Simulation summary

the reaction cyclo[C(CHCH2)CHCHCHCH]* + O* → cyclo[C(CHCH)CHCHCHCH]* + OH* on Mo(110)
functional: rev-vdW-DF2
remark: not checked against measurements
ΔE of reaction with adsorbates at infinite separation: 0.73 eV

amorphous InGaZnO_x (In/Ga/Zn molar ratio 2/1/2), In atom (bonded to 4 O; to 5 O without the defect; 2.50 Å from the defect) at an O vacancy holding one H (charge +1; as H on metal; the missing O was bonded to 3 In and 1 Ga; nearest metals Ga at 1.8 Å, In at 2.4 Å, In at 2.5 Å, In at 2.5 Å and Ga at 3.6 Å)
functional: HSE06 on r²SCAN geometries
remark: such values missed their lab check, which had only other elements; a learned potential made the glass
¹¹⁵In quadrupolar coupling constant C_Q: -270 MHz

Al₂O₃ (amorphous, initially bare) after HCl adsorption to a surface coverage of 14.4 per square nanometer, removal of one surface atom as H2O(g), 1.11 nm² cell
functional: rev-vdW-DF2//r²SCAN+rVV10
remark: not checked against measurements; a rebuilt layer, which a real surface needn't reach; an upper bound; one patch of a glass that a learned potential made
energy required for removal at the least strongly held site found, any ligands being taken from the surface: 1.06 eV

gas-phase reaction SnH2(thf) → SnH2 + THF, thf: tetrahydrofuran
functional: ωB97M(2)//PBE0-D3(BJ)
remark: not checked against measurements
BDE at 298 K: 72.9 kJ mol⁻¹

TiBr2 adsorbed on Si/Ti-terminated C54-TiSi2(131) (axes a < b < c)
functional: rev-vdW-DF2
net Bader charge of the adsorbate: 0.05 e
work-function difference between the surface with and without the adsorbate, one adsorbate per 1.11 nm²: 0.11 eV
maximum harmonic vibrational wavenumber of the adsorbate: 286 cm-1

perovskite SrSnO3, (111) film at 0% biaxial strain, space group Pnma, pseudocubic axes a ≤ b ≤ c
functional: PBEsol on r²SCAN+rVV10 geometries
remark: this method missed its lab check
clamped-ion permittivity ε_∞,a: 4.43
bb component of the electronic dielectric tensor: 4.44
optical-frequency dielectric constant for E ∥ c: 4.44

a-InGaZnO₄ (low density, 5.53 g/cc), O atom (bonded to 2 In, 1 Ga and 1 Zn; 3.09 Å from the defect) at an O vacancy holding one H (charge -1; as H on metal; the missing O was bonded to 2 In and 1 Zn; nearest metals Zn at 1.7 Å, In at 1.7 Å, In at 2.3 Å, Zn at 3.2 Å and In at 3.3 Å)
functional: r²SCAN
remark: not checked against measurements; a learned potential made the glass; metals trap two of the electrons, and in HSE06 such forms are almost never as stable as charge +1; without the cell's charged background, about 0.2 eV higher per unit of positive charge; with the core hole its sign may differ
initial-state oxygen 1s core-electron binding energy minus its mean value in the film without defects: 0.32 eV
initial-state O 1s core-level binding energy shift relative to the same atom in the defect-free structure: -0.36 eV

amorphous SiO2 with 4.1 OH per nm², reaction [C6H4N3]* + HfCp(NMe2)3 → NMe2* + [C6H4N3]Hf(C5H5)(NMe2)2 (HfCp(NMe2)3 = (cyclopentadienyl)tris(dimethylamido)hafnium) at a full inhibitor layer of benzotriazole (bound by benzotriazole + OH* → C6H4N3* + H2O; 2.1 per nm²), less one molecule per cell,, 1.45 nm² cell, gas at 10 Pa
functional: transition-state theory on optB88-vdW//r²SCAN+rVV10
remark: not checked against measurements; an unconfirmed saddle; one patch of a glass that a learned potential made; the reference layer relaxed to a lower form; the slab has a lower form; with estimated vibrations
log10 of the net turnover frequency in s⁻¹ at 150 °C, neglecting competing reactions: -2.7
log10 of the net turnover frequency in s⁻¹ at 250 °C, neglecting competing reactions: -3.1
log10 of the net turnover frequency in s⁻¹ at 350 °C, neglecting competing reactions: -3.4

bare W(110) slab, Mo(C6H6)2 adsorbed on a full inhibitor layer of bis(dimethylamino)dimethylsilane (bound by SiMe2(NMe2)2 → SiC4H12N* + C2H6N*; 1.3 per nm²), 1.48 nm² cell, gas at 10 Pa
functional: transition-state theory on optB88-vdW//r²SCAN+rVV10
remark: not checked against measurements; a structure isn't fully relaxed; with estimated vibrations
lg θ_eq for molecular adsorption at 250 °C, with no reactions considered: -6.4

CH2C(CH)CH adsorbed on Ru/Si-terminated CsCl-type RuSi(110)
functional: rev-vdW-DF2
net Bader charge of the adsorbate: -1.75 e
work-function difference between the surface with and without the adsorbate, one adsorbate per 0.97 nm²: -0.63 eV
maximum harmonic vibrational wavenumber of the adsorbate: 3118 cm-1

TaBr₅ + BH₃ → TaHBr₄ + BH₂Br (gas-phase ligand exchange)
functional: CCSD(T)//ωB97X-D3(BJ)
remark: not checked against measurements
molar reaction enthalpy Δ_rH at T = 298 K: 25.2 kJ mol⁻¹

polar orthorhombic (Pca21) Hf0.5Zr0.5O2 with C on 12.5% of the cation sites, stress-free, one quasi-random Hf14Zr14C4O64 cell
functional: r²SCAN
remark: not checked against measurements
unit-cell dimension a: 5.285 angstrom
b: 5.046 angstrom
c-axis lattice parameter: 5.096 angstrom

amorphous Si₃N₄ with 4.3 NH₂ and 4.3 NH per 100 Å² of surface, reaction [C5H7O2]* + Ru(C6H6)(chd) → [C5H7O2]Ru(C6H6)* + chd (Ru(C6H6)(chd) = (benzene)(1,3-cyclohexadiene)ruthenium) at a full inhibitor layer of acetylacetone (enol) (bound by Hacac + NH2* → C5H7O2* + NH3; 3.4 per nm²), less one molecule per cell,, 1.16 nm² cell
functional: r²SCAN+rVV10
remark: not checked against measurements; its edge-sharing tetrahedra may be unusually reactive; one patch of a glass that a learned potential made; the slab has a lower form
reaction energy from the separated reactants to the separated products: 1.40 eV

Al (Fm-3m), Pt migration by the vacancy mechanism, path: the lowest for long-range travel, on Al's site, paired with a vacancy of Al
functional: GGA-PBEsol
remark: this method missed its lab check
lowest principal component of the activation elastic dipole tensor, transition state minus the orientation average of the ground state (positive if the crystal expands): 2.7 eV
intermediate principal component of the activation elastic dipole, saddle point minus orientation-averaged ground state (positive if it expands the crystal): 4.5 eV
largest principal value of the saddle-point elastic dipole tensor relative to the orientationally averaged ground-state dipole tensor (positive for lattice expansion): 5.9 eV

4H-SiC (P6₃mc, no. 186), oxygen–oxygen defect pair (O(C)–O(C)), 4H polytype, charge -1, spin 1/2, on the hexagonal site of C and the hexagonal site of C, about C1 symmetry, nucleus: C with 4 Si at 1.86 to 1.94 Å, 4.68 Å from the atom with the most spin
functional: r²SCAN on HSE06 geometries
net unpaired spin inside the atomic Voronoi polyhedron: 0.025 electrons

amorphous InGaZnO_x (In/Ga/Zn molar ratio 1/1/4), O atom (bonded to 3 Zn; 3.48 Å from the defect) at an O vacancy (charge 0; the missing O was bonded to 4 Zn; nearest metals Zn at 1.7 Å, Zn at 1.9 Å, Zn at 1.9 Å, Zn at 3.0 Å and In at 3.4 Å)
functional: r²SCAN
remark: not checked against measurements; a learned potential made the glass; with the core hole its sign may differ
initial-state oxygen 1s core-electron binding energy minus its mean value in the film without defects: -0.55 eV
initial-state O 1s core-level binding energy shift relative to the same atom in the defect-free structure: 0.14 eV

the reaction Ni(tmeda)Cl2* → Ni(tmeda)Cl* + Cl* on Al/Ni-terminated NiAl(110), tmeda: tetramethylethylenediamine
functional: RPBE//rev-vdW-DF2
remark: this method puts whole depositions too far uphill; may be bound too weakly, as this method favours another spin
ΔE of reaction with adsorbates at infinite separation: -0.56 eV

the gas-phase ion-pair formation e⁻ + Ti(OEt)2 → Ti(OEt)⁺ + OEt⁻ + e⁻
functional: ωB97M-V//ωB97X-D3(BJ)
remark: not checked against measurements
E_th (thermochemical, 0 K): 9.28 eV

(111)-oriented TiN terminated by a full monolayer of NH instead of the next plane of nitrogen, H2 adsorbed, 0.93 nm² cell, gas at 10 Pa
functional: transition-state theory on optB88-vdW//r²SCAN+rVV10
remark: not checked against measurements
lg θ_eq for molecular adsorption at 250 °C, with no reactions considered: -7.7

Ta diffusing along the (101̄1)[12̄10] STGB of hcp Ru
functional: RPBE
remark: the same calculation in r2SCAN missed its lab check
Ta–V pair migration energy along [12̄10] (Ru sites): 1.78 eV
Ta–V pair migration energy along [101̄2̄] (Ru sites): 2.42 eV

reaction Ti(N(CH3)2)(Cp)* → Ti(N(CH3)2)* + (Cp)* on Al-terminated γ-TiAl(110)
functional: r²SCAN+rVV10//rev-vdW-DF2
remark: this method puts whole depositions too far uphill; the energy of spin polarization is rev-vdW-DF2's; the slab's lower magnetic state isn't used
ΔE of reaction with adsorbates at infinite separation: 1.83 eV

zinc-blende GaP (F-43m), interstitial Zn, charge +2, no free-carrier scattering
functional: PBEsol (partly with r²SCAN force constants) + T-matrix and Boltzmann transport
remark: the same calculation in r2SCAN missed its lab check on dopants that give free carriers; the defect's scattering is probably a little low
number density of defects degrading the 300 K lattice thermal conductivity by 10%: 2.3e+18 cm⁻³
number density of defects degrading the 300 K lattice thermal conductivity by 50%: 4.5e+19 cm⁻³

perovskite-type CaTiO₃ with 1 Ca atom and 1 O atom removed from a cell of 8 formula units, lowest arrangement found, stress-free
functional: LDA
remark: not checked against measurements
energy relative to 0.875 perovskite CaTiO3 + 0.125 rutile TiO2: 300.4 meV per formula unit

a-TiO₂ (4.1 OH/nm²), reaction O-H* + Ti(NMe2)4 → O-Ti(NMe2)3* + HNMe2 (Ti(NMe2)4 = tetrakis(dimethylamido)titanium), 1.46 nm² cell, gas at 10 Pa
functional: transition-state theory on r²SCAN+rVV10
remark: this method missed its lab check on sticking probabilities; an upper limit; no saddle was found; one patch of a glass that a learned potential made
log10 of the fraction of impinging molecules that react at 250 °C: 0.0

AlMe3 adsorbed on fluorinated wurtzite ZnO(0001), with 5.6 bridging F per nm², coverage 0.92 per nm², intact
functional: ωB97M-V//r²SCAN+rVV10
remark: not checked against measurements; the slab has an unscreened polarization field; counts from the monomer, though the vapour can be largely dimers; at best metastable, as a reacted form is lower in r2SCAN+rVV10; a bond of the surface opens
E_ad (negative values indicate attraction to the surface): -1.89 eV

the gas-phase dissociation SbO2Br → SbO2 + Br
functional: r²SCAN-D4//ωB97X-D3(BJ)
remark: not checked against measurements
bond dissociation energy D_0: 2.10 eV

wurtzite-structure AlN with 4.17% of its cation sites occupied by Dy, stress-free, one quasi-random Al46Dy2N48 cell, uniform polarization reversal through the layered hexagonal structure
functional: r²SCAN+rVV10
remark: 4f levels left out
volume per cation site at the transition state: 20.13 Å³
c/a ratio at the transition state: 1.291
theoretical band gap (at the transition state): 3.65 eV

H-passivated Si(001)-(2×1), reaction SiHCl3(g) + H* → SiHCl2* + HCl(g) (exchange with a surface group; the two bonds swap partners) at a surface Ge atom next to Ge, 2.36 nm² cell
functional: transition-state theory on rev-vdW-DF2//r²SCAN+rVV10
remark: not checked against measurements
log k (base 10, s⁻¹) referenced to the adsorbed state, T = 800 °C: 5.3

K adsorbed on free-standing monolayer 1T-ZrS₂
functional: HSE06
remark: such sites, shapes and spins missed their lab check
net spin polarization N_↑ − N_↓ in the +1 charge state: 0.0 μ_B
nearest-neighbour K–S distance in charge state +1: 3.19 angstrom
Δz of K above the outermost atomic plane (q = +1): 2.41 angstrom
q_Bader(K), charge state +1: 0.92 e

surface dissociation step SiF₂I* + * → SiF₂* + I* on Ni/Si-terminated NiSi(111)
functional: r²SCAN+rVV10//rev-vdW-DF2
remark: the same calculation in rev-vdW-DF2 missed its lab check
transition-state energy relative to the adsorbed reactant: 0.11 eV

A-La₂O₃, nitrogen–vacancy defect pair (N(O)–V(La)), charge +1, spin 1/2, on the O site with 4 La at a mean 2.39 Å, about C1 symmetry, nucleus: O with 1 N at 1.37 Å and 3 La at 2.55 to 2.58 Å, 1.37 Å from the atom with the most spin
functional: r²SCAN on HSE06 geometries
¹⁷O quadrupolar coupling constant C_Q: -11.1 MHz
net unpaired spin inside the atomic Voronoi polyhedron: 0.138 electrons

amorphous InGaZnO_x (In/Ga/Zn molar ratio 1/2/1), Ga atom (bonded to 5 O; 3.81 Å from the defect) at interstitial H (charge -1; as H on metal; nearest metals Ga at 1.6 Å, Zn at 2.1 Å, Ga at 2.7 Å, Ga at 3.1 Å and Ga at 3.2 Å)
functional: LAK on r²SCAN geometries
remark: such values missed their lab check; a learned potential made the glass; usually not the lowest form at this charge; includes a lasting rearrangement of the glass
⁷¹Ga quadrupolar coupling constant C_Q: -9.0 MHz